Sc diffusion in bulk hcp Ru
functional: DFT (r2SCAN)
remark: this method missed its lab check
substitutional Sc energy relative to the most stable Sc site there: 0.00 eV
relative stability of the Sc_Ru–V_Ru pair (energy above the most stable Sc state there): 2.48 eV

Sc diffusion along the coincidence interface of Ru(0001) with Ti-terminated TiN(111), matched at 16:13 surface cells, rotated by 13.9°, TiN strained by 0.3% and 0.3%
functional: RPBE
remark: the same calculation in r2SCAN missed its lab check; an idealized interface
substitutional Sc energy relative to the most stable Sc site there: 0.00 eV
relative stability of the Sc_Ru–V_Ru pair (energy above the most stable Sc state there): 1.28 eV